Relaxed structures from a DFT study of the Ga vacancy at the perfect basal screw dislocation in GaN (P63mc)

They can include metastable forms and reference structures, such as a clean host or a free molecule. Learned potentials proposed many of the starting structures, and made any amorphous part.

The defect in the dipole's cell (Ga287N288, charge +2, net moment 1 μB), relaxed in r2SCAN:
575
Lattice="16.6421 -15.5336 1.5917 16.5744 15.5336 -1.592 0 0 12.7345" pbc="T T T"
N 23.271 7.445 -0.742
Ga 10.378 8.06 -0.584
Ga 21.434 8.109 -0.555
N 21.418 4.9 -0.477
N 12.219 7.438 -0.452
N 21.442 10.051 -0.51
Ga 12.221 5.49 -0.414
Ga 17.724 5.522 -0.364
N 17.743 7.464 -0.429
Ga 15.899 8.093 -0.398
N 15.912 10.04 -0.374
Ga 12.231 10.652 -0.431
Ga 17.747 10.687 -0.39
N 15.899 4.866 -0.335
N 17.75 12.633 -0.301
N 12.201 2.26 -0.203
N 17.697 2.277 -0.205
Ga 15.862 2.918 -0.186
Ga 15.916 13.265 -0.25
Ga 17.712 0.327 0.031
N 15.901 -0.321 0.091
Ga 12.233 0.316 0.155
N 3.87 2.28 0.225
Ga 29.771 2.917 0.238
Ga 15.919 -2.272 0.271
N 12.242 -2.92 0.367
Ga 21.491 -2.275 0.393
N 10.427 -0.323 0.361
N 26.004 2.226 0.377
Ga 10.412 -2.264 0.515
N 10.401 -5.499 0.632
Ga 7.61 2.905 0.572
N 7.613 4.854 0.631
Ga 26.05 5.493 0.603
Ga 23.319 -4.84 0.729
N 23.323 -2.873 0.754
Ga 24.206 2.883 0.846
Ga 24.206 8.098 0.834
Ga 6.704 -4.837 0.914
N 24.208 4.833 0.868
N 27.037 -5.528 1.016
N 6.694 -2.888 0.954
Ga 9.443 5.482 0.983
N 9.434 7.435 0.989
N 20.501 7.478 1.049
Ga 20.48 5.544 1.122
Ga 13.142 8.077 1.148
Ga 20.509 10.691 1.102
Ga 4.86 -2.263 1.177
Ga 27.064 -2.296 1.211
N 9.394 2.248 1.239
N 13.146 4.855 1.198
N 18.655 4.882 1.227
Ga 14.975 5.503 1.248
N 14.984 7.451 1.194
Ga 18.658 8.11 1.157
N 13.153 10.025 1.163
N 18.67 10.053 1.192
Ga 14.988 10.674 1.222
N 28.892 -2.935 1.286
Ga 6.647 0.358 1.325
N 20.448 2.295 1.251
N 14.994 12.622 1.326
Ga 18.668 13.274 1.3
N 4.844 -0.315 1.406
N 14.958 2.268 1.422
Ga 13.124 2.909 1.38
Ga 18.609 2.937 1.354
N 27.121 -0.352 1.459
N 32.571 -0.32 1.526
Ga 1.176 0.334 1.518
Ga 28.911 0.31 1.53
Ga 20.447 0.357 1.546
N 18.66 -0.316 1.631
Ga 14.979 0.319 1.667
N 15.023 -13.259 1.758
Ga 18.692 -12.605 1.773
N 13.163 -0.325 1.761
N 28.827 2.264 1.812
N 18.701 -10.655 1.925
Ga 15.02 -10.027 1.931
N 15.001 -2.912 1.879
Ga 13.164 -2.273 1.932
Ga 18.692 -2.272 1.87
Ga 9.444 0.32 1.945
Ga 4.799 2.932 1.856
N 13.179 -10.672 1.991
Ga 20.537 -10.014 2.014
N 15.005 -8.08 1.991
Ga 18.696 -7.435 2.012
N 18.702 -5.482 1.989
Ga 15.004 -4.86 1.978
N 20.541 -2.886 1.991
N 6.593 2.247 2.04
Ga 26.994 2.89 1.956
N 20.536 -8.064 2.108
Ga 13.167 -7.447 2.052
N 13.167 -5.501 2.058
Ga 20.54 -4.848 2.072
N 9.464 -2.902 2.148
N 9.463 -8.095 2.211
Ga 9.474 -4.848 2.236
N 26.986 4.839 2.155
Ga 6.664 5.49 2.212
Ga 24.241 -7.449 2.34
N 24.255 -5.488 2.338
Ga 24.309 -2.294 2.409
N 24.524 -0.421 2.368
N 23.272 7.449 2.443
N 7.636 -5.489 2.481
Ga 7.644 -2.247 2.535
N 23.163 2.323 2.479
Ga 23.268 5.506 2.476
Ga 26.108 -4.894 2.599
N 10.388 4.848 2.61
Ga 10.377 8.06 2.596
Ga 21.434 8.11 2.627
N 26.123 -2.96 2.748
N 21.418 4.908 2.706
N 12.219 7.439 2.732
N 21.442 10.053 2.674
N 3.929 -2.896 2.769
N 7.692 -0.308 2.758
Ga 23.052 0.455 2.836
Ga 10.374 2.904 2.829
Ga 21.346 2.983 2.801
N 15.901 4.865 2.849
Ga 12.221 5.491 2.77
Ga 17.726 5.52 2.818
N 17.741 7.464 2.756
Ga 15.898 8.095 2.787
N 15.908 10.043 2.811
Ga 12.226 10.655 2.751
Ga 17.743 10.689 2.795
Ga 29.804 -2.281 2.906
N 17.741 12.637 2.884
Ga 15.904 13.268 2.936
N 12.201 2.26 2.982
N 17.714 2.276 2.97
Ga 15.875 2.916 2.995
N 2.089 -0.312 3.086
N 29.822 -0.33 3.108
Ga 3.911 0.347 3.051
Ga 26.127 0.271 3.084
Ga 31.642 0.322 3.131
N 21.385 -0.302 3.205
Ga 17.727 0.326 3.207
N 17.774 -13.254 3.344
N 15.912 -0.321 3.268
Ga 12.234 0.316 3.34
Ga 15.949 -12.613 3.36
N 3.868 2.281 3.41
Ga 29.775 2.914 3.401
N 15.941 -10.665 3.51
Ga 17.779 -10.02 3.521
N 17.765 -2.903 3.47
Ga 15.922 -2.272 3.451
N 10.427 -0.321 3.545
N 21.464 -10.651 3.607
Ga 12.253 -10.034 3.602
N 17.771 -8.071 3.595
Ga 15.931 -7.441 3.581
N 15.931 -5.492 3.572
Ga 17.768 -4.855 3.567
N 12.243 -2.918 3.551
Ga 21.483 -2.272 3.587
N 26.027 2.238 3.554
N 12.236 -8.087 3.651
Ga 21.467 -7.438 3.715
N 21.477 -5.481 3.687
Ga 12.244 -4.862 3.654
Ga 10.413 -2.263 3.698
Ga 10.402 -7.442 3.786
N 10.402 -5.496 3.814
Ga 7.609 2.907 3.756
N 7.612 4.858 3.815
Ga 26.061 5.506 3.774
N 23.303 -8.088 3.905
Ga 23.315 -4.847 3.909
Ga 24.232 2.908 3.943
N 23.309 -2.883 3.97
Ga 24.209 8.11 4.011
Ga 6.704 -4.833 4.096
N 6.694 -2.885 4.137
N 24.215 4.848 4.056
N 27.034 -5.527 4.201
Ga 9.445 5.48 4.166
N 9.436 7.433 4.172
N 20.501 7.481 4.234
Ga 20.478 5.547 4.299
Ga 13.141 8.08 4.332
Ga 18.657 8.111 4.34
N 13.147 10.032 4.349
Ga 20.508 10.693 4.284
Ga 4.861 -2.261 4.36
Ga 27.048 -2.297 4.385
N 9.393 2.25 4.423
N 20.461 2.297 4.445
N 13.147 4.855 4.382
N 18.658 4.88 4.411
Ga 14.977 5.503 4.431
N 14.982 7.452 4.378
N 18.67 10.054 4.373
Ga 14.983 10.676 4.406
N 28.879 -2.929 4.472
Ga 6.648 0.359 4.508
Ga 18.618 2.934 4.535
N 14.977 12.627 4.514
Ga 18.668 13.275 4.481
N 4.846 -0.314 4.59
N 14.964 2.267 4.602
Ga 13.128 2.908 4.562
N 27.091 -0.346 4.651
N 32.541 -0.317 4.714
Ga 1.157 0.332 4.703
Ga 28.894 0.307 4.709
N 18.649 -0.318 4.816
Ga 14.989 0.318 4.849
Ga 20.437 0.354 4.764
N 15.024 -13.261 4.935
N 13.17 -0.324 4.943
Ga 18.688 -12.608 4.959
N 28.855 2.261 4.986
Ga 4.8 2.933 5.04
N 18.697 -10.657 5.109
Ga 15.021 -10.028 5.112
N 15.005 -2.911 5.06
Ga 13.168 -2.271 5.114
Ga 18.681 -2.272 5.054
Ga 9.445 0.321 5.129
Ga 27.054 2.909 5.088
N 13.181 -10.673 5.17
Ga 20.535 -10.019 5.196
N 15.007 -8.08 5.173
Ga 13.17 -7.444 5.232
Ga 18.692 -7.438 5.195
N 13.169 -5.499 5.241
N 18.694 -5.486 5.172
Ga 15.007 -4.859 5.16
N 20.526 -2.897 5.17
N 6.594 2.249 5.223
N 20.532 -8.07 5.288
Ga 20.529 -4.857 5.25
N 9.465 -2.899 5.331
N 26.996 4.853 5.331
N 9.466 -8.085 5.393
Ga 9.476 -4.843 5.418
Ga 6.664 5.491 5.398
Ga 24.243 -7.465 5.517
N 24.256 -5.504 5.514
Ga 24.296 -2.291 5.605
Ga 23.253 5.547 5.637
N 23.272 7.471 5.623
N 7.638 -5.482 5.664
Ga 7.644 -2.246 5.719
N 23.181 2.32 5.678
Ga 26.104 -4.896 5.778
N 10.388 4.85 5.795
Ga 10.377 8.058 5.778
Ga 21.428 8.118 5.811
N 26.11 -2.959 5.934
N 24.484 -0.45 5.878
N 7.692 -0.307 5.942
N 21.425 4.916 5.888
N 12.217 7.44 5.915
N 17.744 7.462 5.94
N 21.441 10.057 5.858
Ga 12.223 10.662 5.936
N 3.929 -2.894 5.951
Ga 10.375 2.904 6.013
Ga 21.363 2.993 5.987
N 15.904 4.864 6.033
Ga 12.221 5.49 5.953
Ga 17.73 5.517 6.002
Ga 15.9 8.094 5.969
N 15.91 10.042 5.99
Ga 17.746 10.689 5.977
Ga 29.783 -2.278 6.094
N 17.717 2.271 6.149
N 17.745 12.635 6.065
Ga 15.91 13.267 6.114
Ga 3.911 0.347 6.231
N 12.202 2.26 6.163
Ga 15.877 2.914 6.177
N 2.089 -0.311 6.263
N 29.766 -0.325 6.317
Ga 26.133 0.284 6.274
Ga 31.612 0.321 6.325
Ga 23.032 0.489 6.278
N 21.353 -0.32 6.392
Ga 17.736 0.32 6.401
N 17.764 -13.256 6.53
Ga 15.936 -12.618 6.546
N 15.915 -0.32 6.455
Ga 12.235 0.316 6.521
Ga 15.922 -2.271 6.636
N 3.866 2.282 6.593
Ga 29.758 2.909 6.601
N 15.936 -10.668 6.695
Ga 17.775 -10.024 6.706
N 12.245 -2.916 6.734
N 17.762 -2.903 6.657
N 10.428 -0.321 6.728
N 26.12 2.251 6.704
N 21.464 -10.649 6.791
Ga 12.267 -10.028 6.781
N 12.24 -8.083 6.833
N 17.769 -8.074 6.78
Ga 15.93 -7.442 6.765
N 15.93 -5.493 6.756
Ga 12.247 -4.859 6.837
Ga 17.767 -4.855 6.754
Ga 21.443 -2.278 6.77
Ga 24.457 3.089 6.796
Ga 21.455 -7.456 6.898
N 21.454 -5.501 6.868
Ga 10.414 -2.263 6.881
Ga 7.61 2.908 6.939
Ga 10.409 -7.429 6.963
N 10.405 -5.489 6.997
N 7.612 4.859 6.999
Ga 26.107 5.549 6.959
N 23.302 -8.081 7.091
Ga 23.286 -4.917 7.068
N 23.272 -2.937 7.131
N 24.238 4.895 7.216
Ga 24.207 8.105 7.203
Ga 6.705 -4.833 7.281
N 6.695 -2.886 7.321
Ga 9.443 5.483 7.35
N 27.029 -5.522 7.384
N 9.434 7.441 7.356
N 20.504 7.475 7.42
Ga 4.861 -2.261 7.543
Ga 20.483 5.544 7.482
Ga 13.142 8.079 7.512
Ga 18.658 8.109 7.524
N 13.152 10.03 7.524
Ga 20.51 10.693 7.47
Ga 27.014 -2.286 7.571
N 9.393 2.25 7.606
N 20.476 2.267 7.624
N 13.147 4.855 7.564
N 18.666 4.87 7.595
Ga 14.977 5.502 7.613
N 14.983 7.451 7.56
N 18.672 10.052 7.556
Ga 14.99 10.674 7.588
N 28.848 -2.912 7.665
Ga 6.648 0.359 7.69
Ga 13.127 2.908 7.745
Ga 18.613 2.918 7.713
N 14.992 12.623 7.691
Ga 18.67 13.275 7.663
N 4.845 -0.313 7.771
N 14.962 2.267 7.783
N 26.961 -0.324 7.939
N 32.554 -0.318 7.881
Ga 1.165 0.333 7.879
Ga 28.851 0.311 7.938
N 18.658 -0.314 8.01
Ga 14.985 0.318 8.03
Ga 20.501 0.298 8.024
N 15.008 -13.263 8.128
Ga 18.686 -12.608 8.141
N 13.167 -0.324 8.127
N 15.004 -2.911 8.245
Ga 18.681 -2.269 8.243
N 28.814 2.261 8.195
Ga 4.8 2.933 8.224
N 18.696 -10.659 8.293
Ga 15.018 -10.03 8.298
Ga 15.006 -4.859 8.345
Ga 13.167 -2.271 8.299
Ga 9.445 0.321 8.312
Ga 27.005 2.917 8.334
N 13.174 -10.677 8.36
Ga 20.533 -10.022 8.382
N 15.005 -8.082 8.358
Ga 13.169 -7.443 8.419
Ga 18.689 -7.44 8.38
N 13.168 -5.499 8.426
N 18.692 -5.49 8.358
Ga 20.527 -4.856 8.443
N 20.519 -2.908 8.356
N 6.594 2.249 8.406
N 20.529 -8.074 8.477
N 9.464 -2.901 8.515
N 26.986 4.85 8.525
N 9.474 -8.064 8.576
Ga 9.476 -4.845 8.604
N 23.332 1.066 8.569
Ga 6.663 5.491 8.583
Ga 24.238 -7.459 8.709
N 24.245 -5.474 8.712
Ga 24.223 -2.668 8.758
N 23.273 7.432 8.808
N 7.636 -5.486 8.85
Ga 7.644 -2.247 8.903
Ga 23.273 5.494 8.853
Ga 26.116 -4.923 8.973
N 23.135 2.139 9.037
N 10.388 4.85 8.977
Ga 10.378 8.059 8.967
Ga 21.436 8.108 8.995
N 21.444 10.049 9.041
N 3.93 -2.895 9.135
N 26.075 -2.927 9.122
N 7.692 -0.307 9.124
N 21.429 4.878 9.076
Ga 12.221 5.491 9.136
N 12.219 7.441 9.097
N 17.743 7.46 9.121
Ga 12.238 10.65 9.121
Ga 10.374 2.905 9.195
Ga 21.182 2.991 9.212
N 15.902 4.864 9.214
Ga 17.728 5.516 9.182
Ga 15.9 8.092 9.152
N 15.912 10.039 9.173
Ga 17.747 10.688 9.16
N 17.749 12.634 9.248
Ga 29.804 -2.277 9.273
N 12.202 2.26 9.346
N 17.712 2.274 9.335
Ga 15.915 13.267 9.298
N 2.091 -0.311 9.443
Ga 3.912 0.347 9.413
Ga 15.871 2.915 9.359
N 29.823 -0.327 9.471
Ga 31.647 0.325 9.492
N 15.905 -0.321 9.639
N 21.407 -0.333 9.609
Ga 17.722 0.319 9.577
N 17.765 -13.255 9.713
Ga 15.938 -12.615 9.728
Ga 12.234 0.316 9.705
Ga 26.218 0.339 9.66
N 17.761 -2.905 9.844
Ga 15.92 -2.272 9.821
N 3.868 2.281 9.776
Ga 29.764 2.917 9.786
N 15.936 -10.667 9.878
Ga 17.775 -10.022 9.89
Ga 15.929 -7.442 9.95
N 15.929 -5.494 9.94
Ga 17.766 -4.856 9.938
N 12.244 -2.917 9.918
Ga 21.452 -2.221 9.947
N 10.427 -0.322 9.912
N 26.005 2.245 9.936
N 21.464 -10.65 9.976
Ga 12.265 -10.03 9.973
N 12.237 -8.086 10.019
N 17.768 -8.074 9.966
Ga 12.246 -4.86 10.023
Ga 21.456 -7.453 10.085
N 21.457 -5.499 10.059
Ga 10.413 -2.263 10.066
Ga 7.61 2.907 10.123
Ga 10.407 -7.431 10.163
N 10.404 -5.491 10.185
N 7.613 4.858 10.182
Ga 26.063 5.501 10.15
N 23.302 -8.082 10.276
Ga 23.281 -4.906 10.316
N 23.269 -2.919 10.342
N 24.211 4.828 10.416
Ga 24.205 8.096 10.386
Ga 6.705 -4.833 10.466
N 6.695 -2.886 10.505
Ga 24.283 2.918 10.534
Ga 9.445 5.48 10.534
N 9.438 7.434 10.54
N 27.037 -5.519 10.568
N 20.504 7.474 10.599
Ga 4.861 -2.261 10.727
N 13.146 4.855 10.747
Ga 20.479 5.547 10.684
N 14.985 7.45 10.744
Ga 13.143 8.076 10.699
Ga 18.657 8.108 10.706
N 13.156 10.023 10.713
N 18.672 10.05 10.74
Ga 20.51 10.69 10.652
N 28.891 -2.937 10.836
Ga 27.075 -2.291 10.785
N 9.394 2.249 10.789
N 20.419 2.288 10.83
N 18.656 4.88 10.778
Ga 14.976 5.502 10.797
Ga 14.992 10.671 10.772
Ga 18.671 13.274 10.848
Ga 6.648 0.358 10.874
Ga 13.125 2.908 10.928
Ga 18.579 2.935 10.92
N 15.002 12.619 10.875
N 4.845 -0.314 10.955
N 14.961 2.268 10.968
N 27.201 -0.361 11.086
N 32.563 -0.317 11.064
Ga 1.173 0.334 11.063
Ga 20.432 0.318 11.082
Ga 28.972 0.317 11.112
N 18.629 -0.318 11.202
Ga 14.982 0.318 11.216
N 15.014 -13.26 11.309
Ga 18.689 -12.606 11.324
N 13.165 -0.325 11.311
N 15.002 -2.912 11.43
Ga 18.683 -2.272 11.428
N 28.834 2.267 11.373
Ga 4.801 2.932 11.407
N 13.177 -10.673 11.544
N 18.698 -10.657 11.476
Ga 15.021 -10.027 11.483
N 15.005 -8.081 11.543
N 18.693 -5.486 11.542
Ga 15.005 -4.86 11.529
N 20.526 -2.895 11.549
Ga 13.165 -2.272 11.483
Ga 9.444 0.321 11.496
Ga 20.535 -10.018 11.568
Ga 13.169 -7.446 11.605
Ga 18.692 -7.437 11.564
N 13.167 -5.501 11.61
Ga 20.528 -4.846 11.629
N 24.599 -0.407 11.646
N 6.594 2.248 11.589
Ga 27.017 2.897 11.557
N 20.532 -8.069 11.665
N 9.463 -2.902 11.699
N 26.984 4.839 11.709
N 9.464 -8.093 11.761
Ga 9.473 -4.846 11.789
Ga 6.664 5.49 11.767
Ga 24.244 -7.462 11.898
N 24.258 -5.502 11.897
Ga 24.322 -2.287 11.931
N 7.635 -5.493 12.031
N 23.175 2.312 12.037
Ga 23.262 5.506 12.044
Ga 7.643 -2.247 12.087
Ga 23.058 0.414 12.126
Ga 26.108 -4.894 12.157
N 10.388 4.848 12.162
N 26.124 -2.958 12.302
N 3.931 -2.897 12.318
N 7.691 -0.308 12.309
Ga 10.374 2.904 12.38
Ga 21.348 2.974 12.362
Ga 29.815 -2.283 12.461
N 2.093 -0.312 12.629
Ga 3.914 0.347 12.598
N 21.433 -0.303 12.747
N 29.86 -0.335 12.674
Ga 26.105 0.257 12.678
Ga 31.668 0.325 12.688
N 17.77 -13.254 12.896
Ga 15.943 -12.613 12.912
N 17.761 -2.904 13.029
N 15.939 -10.665 13.062
Ga 17.777 -10.02 13.074
N 17.77 -8.071 13.15
Ga 15.93 -7.441 13.134
N 15.93 -5.493 13.125
Ga 17.766 -4.855 13.122
N 21.465 -10.651 13.159
Ga 12.256 -10.033 13.157
N 12.234 -8.088 13.202
N 21.481 -5.477 13.237
Ga 12.242 -4.863 13.206
Ga 10.4 -7.444 13.343
Ga 21.469 -7.435 13.268
N 23.303 -8.088 13.461
